DFT results

* RuMnCl6, sheet: RPBE (remark: doubtful) largest spin moment on one atom 3.712 μB
* HfTa2TiSi4 in Pmmm, orthorhombic, at p = 20 GPa: PET-OMat-S (machine-learned potential) volume 14.4 Å³/atom
* B3AsSb2 in P3m1, trigonal: GGA-PBE density 5.741 g/cm³, mean distance to the nearest neighbour 2.182 Å, lattice constant a 3.616 Å, lattice constant c 17.93 Å, mean distance from the B site to its 4 nearest neighbours 2.224 Å
* La4Mn3O12 in R-3, rhombohedral: r²SCAN largest spin moment on one atom 2.840 μB
* Mo2IrCu in Pmm2, orthorhombic, at p = 8 GPa: GGA-PBEsol lattice constant a 2.681 Å, lattice constant b 4.322 Å, lattice constant c 4.714 Å, density 13.61 g/cm³, mean distance to the nearest neighbour 2.655 Å, shortest distance from Ir to its first shell of neighbours 2.644 Å
* CoPd in R-3m, rhombohedral, at p = 6 GPa: r²SCAN density of states within about 0.2 eV of the Fermi level 0.956 states/eV per atom, mean Fermi velocity 3.999 10⁵ m/s, spin polarisation near the Fermi level -74.18 %, largest spin moment on one atom 2.039 μB [lab value: CoPd (phase not stated) at ambient pressure: ordered moment 2 μB (for Co, neutron diffraction)]
* VWGe2Si2 in Amm2: r²SCAN formation energy -0.14 eV/atom
* Hf2TiSe6, sheet, +2% uniaxial strain along the shortest lattice vector: r²SCAN electron affinity 5.33 eV
* CdSeMoO6, sheet: HSE06@PBE computed band gap 5.07 eV
* CsCl-type LiHg in Pm-3m, cubic: GGA-PBEsol elastic constant C44 33.14 GPa, Poisson's ratio (Hill average) 0.276, longitudinal speed of sound in a polycrystal 2.650 km/s, transverse speed of sound in a polycrystal 1.474 km/s, elastic Debye temperature 189.3 K
* GeSi2N4 in Pm, monoclinic, ε_biax = -0.8% in the (001) plane: PBE0@PBE computed smallest direct gap 5.968 eV
* ZrTi3N4 in R-3m, rhombohedral: GFN1-xTB (tight binding) volume 9.5 Å³/atom